First-principles data

[PBE0-D3(BJ)//ωB97X-D3(BJ)] gas-phase ion-pair formation e⁻ + Hf(NEt2)3 → Hf(NEt2)2⁺ (rearranged) + NEt2⁻ + e⁻ (remark: not checked against measurements): 0 K thermochemical limit for the reaction = 8.32 eV
[r²SCAN-D4//ωB97X-D3(BJ)] gas-phase dissociative electron attachment e⁻ + SiH2(tBu) → SiH2⁻ + tBu (remark: not checked against measurements): 0 K thermochemical limit for the reaction = 1.04 eV
[ωB97M-V//ωB97X-D3(BJ)] electron-impact cracking of RhOCl gas to RhCl⁺ + O + 2e⁻ (remark: not checked against measurements; unsure, as CCSD(T) disagrees): 0 K thermochemical limit for the reaction = 12.55 eV
[B2GP-PLYP-D3(BJ)//ωB97X-D3(BJ)] dissociative electron attachment to gas-phase NbO₂Cl yielding NbO₂⁻ + Cl (remark: not checked against measurements): 0 K thermochemical limit for the reaction = 3.11 eV
[ωB97M-V//ωB97X-D3(BJ)] gas-phase ion-pair formation e⁻ + LaCl2(OiPr) → LaCl2⁺ + OiPr⁻ + e⁻ (remark: not checked against measurements): 0 K thermochemical limit for the reaction = 9.25 eV
[ωB97M-V//ωB97X-D3(BJ)] electron-induced dipolar dissociation of gaseous BCl(NH₂) into Cl⁻ and B(NH₂)⁺ (remark: not checked against measurements): 0 K thermochemical limit for the reaction = 9.07 eV
[B2GP-PLYP-D3(BJ)//ωB97X-D3(BJ)] gas-phase dissociative electron attachment e⁻ + InMe2(StBu) → InMe2 + StBu⁻ (remark: not checked against measurements): 0 K thermochemical limit for the reaction = 1.25 eV
[r²SCAN-D4//ωB97X-D3(BJ)] gas-phase dissociative electron attachment e⁻ + W(OMe)4 → W(OMe)3 + OCH3⁻ (remark: not checked against measurements): 0 K thermochemical limit for the reaction = 2.75 eV
[B2GP-PLYP-D3(BJ)//ωB97X-D3(BJ)] the gas-phase dissociative electron attachment e⁻ + CH3CF2 → CH3CF + F⁻, parent molecule: 1,1-difluoroethyl radical (remark: not checked against measurements): 0 K thermochemical limit for the reaction = 1.34 eV
[ωB97M-V//ωB97X-D3(BJ)] electron-induced ion-pair dissociation of gaseous Si₂H₃ into SiH⁺ and SiH₂⁻, parent molecule: disilenyl radical (remark: not checked against measurements): 0 K thermochemical limit for the reaction = 9.09 eV
[r²SCAN-D4//ωB97X-D3(BJ)] the gas-phase dissociative ionization e⁻ + ZnMe2(SMe2) → ZnMe2 + Me2S⁺ + 2 e⁻ (remark: not checked against measurements): 0 K thermochemical limit for the reaction = 8.64 eV
[CCSD(T)//ωB97X-D3(BJ)] electron-induced dipolar dissociation of gaseous SiH₂ClBr into Br⁻ and SiH₂Cl⁺ (remark: not checked against measurements): 0 K thermochemical limit for the reaction = 8.55 eV